Task: estimate the PBE+U result for an ultrathin sheet of CdMnCl4 (-1% uniaxial strain in its plane, at right angles to a shortest lattice vector).
Answer: ionization potential 7.3 eV